{"compound": "interstitial H near the interface of SiO2 on the polar faces of 4H-SiC (model 3)", "system": "2.3 Å into the 4H-SiC from interface 2, the C face, (000-1), of 4H-SiC against SiO2, bonded to 1 C at charge +1, bonded to 3 Si at charge -1, Fermi level at the VBM of 4H-SiC, against H2 molecules", "method": "r²SCAN", "remark": "one site in one model; its depth differs with its charge; not checked against measurements", "E_form(q = -1) [eV]": 3.88}
{"compound": "Al(CH3)2Cl2 adsorbed on Al/Cu-terminated θ-CuAl2(101)", "method": "r2SCAN+rVV10//rev-vdW-DF2", "remark": "the same calculation in rev-vdW-DF2 missed its lab check", "formation energy ΔEf with respect to solid aluminum and gaseous CH4, HCl and H2 [eV]": -2.45}
{"compound": "N(CH3)2-precovered (3.5 nm⁻²), Si-terminated NiSi2(111) with adsorbed NiCl", "system": "surface cell area 1.15 nm²", "method": "r2SCAN+rVV10//rev-vdW-DF2", "remark": "the same calculation in rev-vdW-DF2 missed its lab check on clean surfaces", "E_f [reference phases: Ni(s), HCl(g), H2(g)] [eV]": -1.31, "adsorption energy penalty vs. the clean surface (positive = weaker binding) [eV]": 0.10}
{"compound": "SiHI2 adsorbed on Si-terminated C54-TiSi2(111) precovered with 3.7 N(CH3)2 per nm²", "system": "1.36 nm² cell", "method": "rev-vdW-DF2", "remark": "this method missed its lab check on clean surfaces; the layer rearranges into a higher form than its reference, and a lower one may exist", "formation energy taking HI(g), SiH4(g) and H2(g) as reference states [eV]": -1.86, "adsorption energy penalty vs. the clean surface (positive = weaker binding) [eV]": 0.62}
{"compound": "near-interfacial oxygen vacancy in the HfO2/GaAs(110) system", "system": "4.2 Å into the amorphous HfO2 from interface 1, the upper (110) face of GaAs against HfO2, at a site bonded to 4 Hf, Fermi level at the VBM of GaAs, against O2 molecules", "method": "HSE06", "remark": "one site in one model; the defect moves or rebonds away from this site; a lower structure may be missing; not checked against measurements", "E_form(q = +2) [eV]": 3.42}
{"compound": "adsorbed SiCl2SiCl3 on Si-terminated Mo5Si3(110)", "method": "rev-vdW-DF2", "remark": "this method missed its lab check", "formation energy taking HCl(g), SiH4(g) and H2(g) as reference states [eV]": -5.77}
{"compound": "amorphous indium gallium oxide (In:Ga = 1:5 in atomic ratio) with interstitial fluorine", "system": "site where it relaxes to a fluoride ion in the -1 charge state, F coordinated to Ga (1.83 Å) and In (2.15 Å), Fermi level at the CBM, relative to ½F2", "method": "HSE06", "remark": "a learned potential made the glass; not checked against measurements; one site in one model", "E_form, charge state -1 [eV]": -3.24}
{"compound": "As vacancy near the HfO2/In-terminated InAs(001) interface", "system": "1.9 Å into the InAs from interface 1, the upper cation-terminated (001) face of InAs against HfO2, at a site bonded to 4 In, Fermi level at the VBM of InAs, against grey As", "method": "HSE06", "remark": "one site in one model; includes a wider rearrangement of the stack; not checked against measurements", "E_form(q = -2) [eV]": 4.60}
{"compound": "As vacancy near the interface of pseudomorphic In0.5Ga0.5P on GaAs(001)", "system": "4.9 Å into the GaAs from interface 1, at a site bonded to 4 Ga, Fermi level at the VBM of GaAs, against grey As", "method": "HISS", "remark": "one site in one model; the defect moves or rebonds away from this site; not converged with the cell's size; not checked against measurements", "E_form(q = -2) [eV]": 6.55, "E_form(q = -3) [eV]": 7.36}
{"compound": "Ru(CH3C(O)CHC(CH2)O)(acac)(CO)2 adsorbed on Al/Ru-terminated RuAl(110)", "system": "acac: acetylacetonate", "method": "RPBE//rev-vdW-DF2", "remark": "the same calculation in rev-vdW-DF2 missed its lab check", "formation energy ΔEf with respect to solid ruthenium and gaseous CH4, H2O and H2 [eV]": 16.86}
{"compound": "CC(O)CCHO adsorbed on Ir(100)", "method": "r2SCAN+rVV10//rev-vdW-DF2", "remark": "the same calculation in rev-vdW-DF2 missed its lab check", "formation energy taking CH4(g), H2O(g) and H2(g) as reference states [eV]": 5.34}
{"compound": "NH2NH adsorbed on the Mo(321) surface precovered with 2.7 × 10^14 CH2CHCH2/cm²", "system": "surface cell area 1.11 nm²", "method": "rev-vdW-DF2", "remark": "this method missed its lab check on clean surfaces", "ΔE_form (ref. NH3(g) and H2(g)) [eV]": 0.28, "adsorption energy penalty vs. the clean surface (positive = weaker binding) [eV]": 0.63}
{"compound": "NH2N adsorbed on the Pt (111) facet", "method": "r2SCAN+rVV10//rev-vdW-DF2", "remark": "the same calculation in rev-vdW-DF2 missed its lab check", "ΔE_form (ref. NH3(g) and H2(g)) [eV]": 1.37}
{"compound": "a Ga vacancy near the interface of Al2O3 on Ga-terminated GaAs(001)", "system": "9.0 Å into the GaAs from interface 2, the lower cation-terminated (001) face of GaAs against Al2O3, at a site bonded to 4 As, Fermi level at the VBM of GaAs, against α-Ga", "method": "r²SCAN", "remark": "one site in one model; the defect moves or rebonds away from this site; not converged with the cell's size; not checked against measurements", "E_form(q = +1) [eV]": 3.45, "E_form(q = 0) [eV]": 4.09}
{"compound": "SiH2OC(CH3)(CHC(CH3)(O))* on Ru(10-11)", "method": "optB88-vdW//rev-vdW-DF2", "remark": "the same calculation in rev-vdW-DF2 missed its lab check; some starts fell apart, so it may be short-lived", "formation energy w.r.t. CH4(g) + H2O(g) + SiH4(g) + H2(g) [eV]": 1.54}
{"compound": "a Ga vacancy near the interface of Al2O3 on In0.5Ga0.5As(110)", "system": "1.0 Å into the In0.5Ga0.5As from interface 1, the upper (110) face of In0.5Ga0.5As against Al2O3, at a site bonded to 3 As + 1 O, Fermi level at the VBM of In0.5Ga0.5As, against α-Ga", "method": "HISS", "remark": "one site in one model; includes a wider rearrangement of the stack; a hybrid's energy for a metal is a doubtful reference; not checked against measurements", "E_form(q = 0) [eV]": 2.62, "E_form(q = -3) [eV]": 5.00}
{"compound": "O vacancy in the near-interface region of amorphous Al2O3 on a single WSe2 layer", "system": "depth 3.8 Å in a-Al2O3 from interface 2, 3-fold Al-coordinated site, EF = EV(1L-WSe2), O2 molecule as reference", "method": "r2SCAN+rVV10", "remark": "one site in one model; not checked against measurements", "E_form(q = +1) [eV]": 5.26}
{"compound": "O vacancy near the interface of SiO2 on the polar faces of Al0.25Ga0.75N", "system": "2.7 Å into amorphous SiO2 from interface 2 (N face, (000-1), of Al0.25Ga0.75N), site bonded to 2 Si, EF at the Al0.25Ga0.75N VBM, relative to O2 molecules", "method": "HSE06", "remark": "one site in one model; not converged with the cell's size; not checked against measurements", "E_form(q = +1) [eV]": 3.13}
{"compound": "CH3O adsorbed on the Rh(211) surface with 1.7 preadsorbed acetylacetonate ligands per nm²", "system": "1.78 nm² cell, acac: acetylacetonate", "method": "r2SCAN+rVV10//rev-vdW-DF2", "remark": "the same calculation in rev-vdW-DF2 missed its lab check on clean surfaces; the slab's lower magnetic state isn't used", "formation energy taking CH4(g), H2O(g) and H2(g) as reference states [eV]": 0.38}
{"compound": "near-interface V_Ga for Si3N4 on polar-face Al0.25Ga0.75N", "system": "5.8 Å into the Al0.25Ga0.75N from interface 1, the metal face, (0001), of Al0.25Ga0.75N against Si3N4, at a site bonded to 4 N, Fermi level at the VBM of Al0.25Ga0.75N, against α-Ga", "method": "HISS", "remark": "one site in one model; a broken-symmetry spin state; a hybrid's energy for a metal is a doubtful reference; not checked against measurements", "E_form(q = +1) [eV]": 6.41}
{"compound": "SiBrCl on (110)-oriented tetragonal MoSi2 with a mixed Mo/Si terminating layer", "method": "r2SCAN+rVV10//rev-vdW-DF2", "remark": "the same calculation in rev-vdW-DF2 missed its lab check; some starts fell apart, so it may be short-lived", "formation energy w.r.t. HCl(g) + SiH4(g) + HBr(g) + H2(g) [eV]": -2.98}
{"compound": "interstitial B atom in the vicinity of the a-SiO2/a-InGaZnO4 interface", "system": "0.6 Å into the amorphous SiO2 from interface 2, bonded to 3 O at charge +3, bonded to 3 O at charge +1, Fermi level at the VBM of amorphous InGaZnO4, against α-rhombohedral B", "method": "HISS", "remark": "one site in one model; includes a wider rearrangement of the stack; the defect moves or rebonds away from this site; not converged with the cell's size; an unsure charge correction; not checked against measurements", "E_form(q = +3) [eV]": -11.31}
{"compound": "Ge on Si's site near the interface of SiO2 on Si0.75Ge0.25(001) strained to Si", "system": "5.8 Å into the amorphous SiO2 from interface 1, at a site bonded to 4 O, Fermi level at the VBM of Si0.75Ge0.25, against Ge and Si", "method": "r²SCAN", "remark": "one site in one model; not checked against measurements", "E_form(q = 0) [eV]": 3.76}
{"compound": "missing oxygen atom in amorphous In-Sn oxide with an In-to-Sn atomic ratio of 5:1", "system": "mean of 5 O sites, each with 3 In + 1 Sn nearest neighbours, EF = CBM, against ½O2", "method": "HSE06", "remark": "a learned potential made the glass; not checked against measurements", "E_form, charge state +2 [eV]": 1.30}
{"compound": "a Ge vacancy near the interface of SiO2 on Ge(001)", "system": "0.8 Å into the Ge from interface 1, at a site bonded to 2 Ge + 2 O, Fermi level at the VBM of Ge, against Ge", "method": "HISS", "remark": "one site in one model; includes a wider rearrangement of the stack; not converged with the cell's size; not checked against measurements", "E_form(q = +1) [eV]": 2.94, "E_form(q = 0) [eV]": 2.84}
{"compound": "zinc substituting for hafnium near the interface of amorphous HfO2 on amorphous InGaZn4O7", "system": "a-HfO2 side of interface 2, 1.1 Å in, bonded to 6 O, EF = E_VBM of amorphous InGaZn4O7, against elemental hcp Zn and hcp Hf", "method": "r²SCAN", "remark": "one site in one model; not checked against measurements", "E_form(q = 0) [eV]": 8.93, "E_form(q = -1) [eV]": 9.32}
{"compound": "SiF3 adsorbed on Si-terminated Mo3Si(110) precovered with 14.8 Si per nm²", "system": "1.35 nm² cell", "method": "optB88-vdW//rev-vdW-DF2", "remark": "the same calculation in rev-vdW-DF2 missed its lab check on clean surfaces; the surface itself rearranges; the layer has a lower arrangement that the search missed", "formation energy taking HF(g), SiH4(g) and H2(g) as reference states [eV]": -4.98, "adsorption energy penalty vs. the clean surface (positive = weaker binding) [eV]": -0.18}
{"compound": "H adatom on Ni/Si-terminated NiSi(111) at an initial Cl coverage of 6.9 nm⁻²", "system": "surface cell area 1.16 nm²", "method": "r2SCAN+rVV10//rev-vdW-DF2", "remark": "the same calculation in rev-vdW-DF2 missed its lab check on clean surfaces; the layer rearranges into a higher form than its reference, and a lower one may exist", "formation energy referenced to gas-phase H2 [eV]": -0.07, "adsorption energy penalty vs. the clean surface (positive = weaker binding) [eV]": 0.67}
{"compound": "atomic O adsorbed on Al-terminated NiAl(100)", "method": "rev-vdW-DF2", "remark": "this method missed its lab check", "ΔE_form (ref. H2O(g) and H2(g)) [eV]": -1.82}
{"compound": "Si vacancy near the interface of nitrided SiO2 on Si(110)", "system": "2.7 Å inside the Si as measured from interface 1, site with 4 bonds to Si, EF = 0 (VBM of Si), relative to elemental Si", "method": "HISS", "remark": "one site in one model; a nearby site is lower; a lower state of another sort isn't counted; not checked against measurements", "E_form(q = -2) [eV]": 6.52}
{"compound": "Ti(CH3) on Si/Ti-terminated Ti5Si3(0001)", "method": "RPBE//rev-vdW-DF2", "remark": "the same calculation in rev-vdW-DF2 missed its lab check; the program warned about an electronic state", "E_f [reference phases: Ti(s), CH4(g), H2(g)] [eV]": 0.20}
{"compound": "interstitial O in amorphous In-Ga-Zn-O with an In:Ga:Zn atomic ratio of 3:2:1", "system": "at a site where it rests at charge 0 as a peroxide ion, with O bonded to In at 2.28 Å, In at 2.43 Å, In at 2.49 Å, and O bonded to In at 2.14 Å, In at 2.20 Å, In at 2.43 Å, Fermi level at the conduction band minimum, against ½O2", "method": "r²SCAN", "remark": "a learned potential made the glass; not checked against measurements, and a related check on crystals missed; one site in one model", "E_form, charge state 0 [eV]": 0.87, "E_form, charge state -2 [eV]": -1.24}